{"compound": "tetragonal Cs4CaF5", "space_group": "I4/m", "method": "DFT (r2SCAN)", "volume [Å³/atom]": 29}
{"compound": "monoclinic Ta3NbCr4B8", "space_group": "Cm", "method": "DFT (r2SCAN)", "volume [Å³/atom]": 10}
{"compound": "orthorhombic Co3PdNi", "space_group": "Cmcm", "method": "DFT (r2SCAN)", "volume [Å³/atom]": 12}
{"compound": "Cs3Rb2AuBi2", "space_group": "R-3m", "method": "BEEF-vdW", "volume [Å³/atom]": 50}